{"formula": "β-Ga2O3", "case": "complex formed by fluorine at the oxygen position and germanium at the gallium position, charge 0, on the O site with 3 Ga at 1.84 to 1.94 Å and the Ga site with 4 O at 1.84 to 1.87 Å, atom: Ga with 1 F at 1.84 Å and 5 O at 1.87 to 2.21 Å, 1.8 Å from the defect", "xc": "DFT (r2SCAN)", "net Bader charge on Ga in the ground state [e]": 2.00, "Bader charge difference Δq of Ga (defective minus pristine crystal) [e]": 0.00}